Simulation summary

When orthorhombic Rb2SnAs2 (rubidium tin arsenide) (Ibam) is calculated with HSE06@PBE, the computed lowest direct bandgap is 1.678 eV.
We ran HSE06 on a free-standing 2D crystal of HfSSe (uniaxial ε = -1.6% along the shortest lattice translation) and found that its computed lowest direct bandgap is 1.255 eV.
When tetragonal ScSi2TaO8 (I-4m2) (uniaxial strain ∥ [001]: -1%) is calculated with optB86b-vdW, the computed lowest direct bandgap is 3.814 eV.
When YScAlN3 (P3m1) (on the lattice of YScGaN3) is calculated with B3LYP, the computed lowest direct bandgap is 3.192 eV.
We ran HSE06@PBE on tetragonal GaAl2As3 (gallium aluminum arsenide) (I-4m2) (uniaxial strain ∥ [001]: +2%) and found that its computed lowest direct bandgap is 1.995 eV.
When rhombohedral Ag6AsPS6 (R3) (+2.4% strain along [0001], no Poisson relaxation) is calculated with PBEsol, the computed lowest direct bandgap is 1.553 eV.
When monoclinic Al3Ga2BN6 (Cm) is calculated with PBE0, the computed lowest direct bandgap is 5.290 eV.
When tetragonal ordered Hf0.5Zr0.5O2 (P-4m2) is calculated with HSE06@PBE, the computed lowest direct bandgap is 6.428 eV.
We ran PBEsol on α-sodium hydroxide (biaxially strained by +3% in the (001) plane) and found that its computed lowest direct bandgap is 2.763 eV.
When tetragonal ordered SrHf0.5Zr0.5O3 (P4/m) is calculated with B3LYP, the computed lowest direct bandgap is 5.586 eV.
When Sn3SiC4 (P-43m) is calculated with RPBE, the computed lowest direct bandgap is 1.735 eV.
When tetragonal Cs2BaSnI6 (cesium barium tin iodide) (P4/m) is calculated with GW (G0W0 from PBE), the computed lowest direct bandgap is 2.723 eV.
We ran PBE0@PBE on GaTaO4 (I41/amd) and found that its computed lowest direct bandgap is 6.474 eV.
We ran PBE+rVV10L on orthorhombic ScSr2TaO6 (scandium strontium tantalum oxide) (Pmm2) (+1.5% strain along [100], no Poisson relaxation) and found that its computed lowest direct bandgap is 1.586 eV.
We ran HSE06 on CdPbSeTe (P3m1) and found that its computed lowest direct bandgap is 2.007 eV.
When orthorhombic ordered Sn0.5Ge0.1Si0.4 (Imm2) is calculated with HSE06@PBE, the computed lowest direct bandgap is 1.250 eV.